Sc4Ir2ZnGa (space group R-3m)
functional: DFT-r2SCAN
ħω_p: 3.89 eV
RMS Fermi velocity: 5.00 ×10⁵ m/s
resistivity–mean free path product (ρλ): 17.4 ×10⁻¹⁶ Ω m²
ω$_p$,min: 3.85 eV
largest principal value of ω$_p$: 3.91 eV
resistivity–mean free path product along the best axis: 17.3 ×10⁻¹⁶ Ω m²

Eu$_2$(C$_2$O$_4$)(HPO$_3$)$_2$·4H$_2$O (space group P-1, no. 2)
functional: DFT-r2SCAN
number of electrons in occupied 5d states per Eu atom: 1.1
band center ε_5d − E$_{VBM}$ of occupied Eu states: -3.49 eV
number of electrons in occupied 4f states per Eu atom: 6.1
band center ε_4f − E$_{VBM}$ of occupied Eu states: -0.88 eV
number of electrons in occupied 1s states per H atom: 0.5
band center ε_1s − E$_{VBM}$ of occupied H states: -5.48 eV

Lu$_3$Cu$_4$Ge$_4$ (space group Immm, no. 71)
functional: DFT-r2SCAN
volume: 16.6 A^3/atom

Pd$_6$CuAu (space group P4/mmm, no. 123)
functional: DFT-r2SCAN
volume: 14.8 A^3/atom

BaPd$_3$O$_4$ (space group Pm-3n, no. 223)
functional: DFT-r2SCAN
CIE L*: 65
CIE 1976 a* coordinate: -1
b* (CIELAB color): -4
chroma C*: 4

HfTaSnC (space group P-3m1, no. 164)
functional: DFT-r2SCAN
450 nm reflectance: 45 %
550 nm reflectance: 46 %
633 nm reflectance: 51 %
650 nm reflectance: 51 %

La$_6$N$_3$S$_4$Cl (space group Pnma, no. 62)
functional: DFT-r2SCAN
number of electrons in occupied 5d states per La atom: 1.7
band center ε_5d − E$_{VBM}$ of occupied La states: -2.40 eV
number of electrons in occupied 4f states per La atom: 0.2
band center ε_4f − E$_{VBM}$ of occupied La states: -1.09 eV
number of electrons in occupied 2p states per N atom: 3.9
band center ε_2p − E$_{VBM}$ of occupied N states: -0.94 eV

V$_5$Sn (space group Cmmm, no. 65)
functional: DFT-r2SCAN
E$_{form}$: -0.06 eV/atom

Zr$_3$N$_2$ (space group R-3m, no. 166)
functional: DFT-r2SCAN
remark: metallic, and in good metals electrons carry most of the heat
bulk modulus divided by modulus of rigidity: 1.86
speed of longitudinal sound waves: 6.98 km s⁻¹
shear wave velocity: 3.91 km s⁻¹
Debye velocity: 4.35 km s⁻¹
Debye temperature T$_D$: 530 K
κ$_L$,min: 1.4 W/(m·K)

ZrNiC (space group P-62m, no. 189)
functional: DFT-r2SCAN
ρλ product along the least favorable axis: 65.2 ×10⁻¹⁶ Ω m²

FrPaO3 (space group Pm-3m)
functional: DFT-r2SCAN
CBM effective mass: 16.00 m0

Sr2PtAl (space group R3m)
functional: r²SCAN+rVV10
Sr 4d PDOS at E$_F$ (states/eV/Sr atom): 0.71
Pt 5d PDOS at E$_F$ (states/eV/Pt atom): 0.23
Al 3p PDOS at E$_F$ (states/eV/Al atom): 0.90

Eu$_2$SiS$_4$ (space group P2$_1$/m, no. 11)
functional: r²SCAN shifted to the HSE06 gap
real part of the refractive index for E ∥ b at 589 nm: 2.44
index of refraction at 589 nm approximately perpendicular to the bc-plane: 2.45
refractive index at 5° from [001] at a wavelength of 589 nm: 2.82

Sr(N$_3$)F (space group P2$_1$/m, no. 11)
functional: DFT-r2SCAN
average Bader charge of Sr: 1.69 e
average Bader charge of N: -0.28 e
average Bader charge of F: -0.85 e

BaSrPdCu (space group R3m, no. 160)
functional: r²SCAN+rVV10
abs. cross section per particle volume (small sphere in water, 400–700 nm): 30 μm²/μm³
abs. cross section per particle volume (small sphere in water, 700–1350 nm): 10 μm²/μm³

C$_9$H$_{18}$N$_2$O$_4$ (space group P2$_1$, no. 4)
functional: r²SCAN+rVV10
m$_h$* (∥ a): 2.9 m0
b-axis hole effective mass: 19 m0

Al(SH)S (space group Pm, no. 6)
functional: r²SCAN+rVV10 shifted to the HSE06 gap
real part of the refractive index for E ∥ b at 589 nm: 2.06
refractive index n at 38° from [100] (λ = 589 nm): 2.09
refractive index at 38° from [001] at a wavelength of 589 nm: 2.09

Zr$_4$Ir$_7$Ge$_6$ (space group Im-3m, no. 229)
functional: DFT-r2SCAN
remark: metallic, and in good metals electrons carry most of the heat
bulk modulus divided by modulus of rigidity: 2.01
speed of longitudinal sound waves: 5.23 km s⁻¹
shear wave velocity: 2.86 km s⁻¹
Debye velocity: 3.19 km s⁻¹
Debye temperature T$_D$: 376 K
κ$_L$,min: 0.96 W/(m·K)

K$_2$CdSb$_2$ (space group C2/m, no. 12)
functional: r²SCAN+rVV10
Cd 4d PDOS at E$_F$ (states/eV/Cd atom): 0.002
Sb 5s PDOS at E$_F$ (states/eV/Sb atom): 0.008
Sb 5p PDOS at E$_F$ (states/eV/Sb atom): 0.099

Pd$_8$CuIn$_2$ (space group C2/m, no. 12)
functional: DFT-r2SCAN
average Bader charge of Pd: -0.23 e
average Bader charge of Cu: 0.27 e
average Bader charge of In: 0.80 e

HfCr2 (space group Fd-3m)
functional: DFT-r2SCAN
theoretical band gap including spin-orbit coupling: 0.00 eV

RbNa(BF4)2 (space group R-3m)
functional: r²SCAN with spin–orbit coupling
r²SCAN bandgap including SOC: 9.14 eV

Ba$_2$MnHfTe$_5$ (space group Cmc2$_1$, no. 36)
functional: r²SCAN+rVV10 shifted to the HSE06 gap
theoretical energy difference ΔE (absorption onset minus band gap): 0.36 eV
E$_{onset}$ (direct absorption, α = 10/μm): 2.10 eV
α at 589 nm (direct transitions only): 10 per μm
ideal solar conversion efficiency of a 0.5 micron thick PV cell without phonon-assisted absorption: 19.6 %

Co$_2$Pt$_7$ (space group Fmmm, no. 69)
functional: DFT-r2SCAN
average Bader charge of Co: 0.73 e
average Bader charge of Pt: -0.21 e

Cs2 I5 Ti1 (space group I4mm)
functional: r²SCAN+U+rVV10 shifted to the HSE06 gap
zero-frequency electronic refractive index: 1.90
ε$_{inf}$: 3.60
optical constant n at 589 nm: 1.98
birefringence Δn at long wavelengths: 0.003
refractive-index anisotropy at 589 nm: 0.011
E$_{onset}$ (direct absorption, α = 1/μm): 3.18 eV

Cs$_2$Pr$_2$ZrSe$_6$ (space group C2/m, no. 12)
functional: r²SCAN+rVV10
effective mass of electrons along the crystallographic b axis: 0.39 m0
effective mass of conduction electrons along a direction inclined 22° to the reciprocal lattice vector a*: 0.86 m0
electron effective mass at 11° from [10−1]: 2.0 m0

LaRu2Sn2B (space group P4/mmm)
functional: DFT-r2SCAN
real part of the dielectric constant at a wavelength of 633 nm: 6.2
imaginary part of the relative permittivity at 633 nm: 14

NiCo(PO4)2 (space group P21/m)
functional: r²SCAN+U
magnetic moment per atom: 0.00 μB/atom

LaNi$_2$P$_2$ (space group P4/nmm, no. 129)
functional: DFT-r2SCAN
average QTAIM atomic volume of La: 19.1 Å³
average QTAIM atomic volume of Ni: 12.0 Å³
average QTAIM atomic volume of P: 17.0 Å³

Ca1 Cl6 Cs2 Mn1 (space group Fm-3m)
functional: r²SCAN+U+rVV10
number of electrons in occupied 5p states per Cs atom: 6.0
band center ε_5p − E$_{VBM}$ of occupied Cs states: -6.32 eV
number of electrons in occupied 3d states per Mn atom: 5.2
band center ε_3d − E$_{VBM}$ of occupied Mn states: -2.40 eV
number of electrons in occupied 3p states per Cl atom: 5.7
band center ε_3p − E$_{VBM}$ of occupied Cl states: -1.68 eV

BaSrCa$_2$Pd (space group P4/mmm, no. 123)
functional: DFT-r2SCAN
μ_0M_s: 0.031 T
spin polarization of the density of states at the Fermi level: -42 %

MgTe$_2$ (space group Pnnm, no. 58)
functional: r²SCAN with spin–orbit coupling
SOC-induced valence-band spin splitting: 0.00 meV
valence-band spin-splitting coefficient α: 0.00 eV Å
conduction-band spin splitting: 0.00 meV
SOC-induced spin-splitting parameter α (conduction band): 0.00 eV Å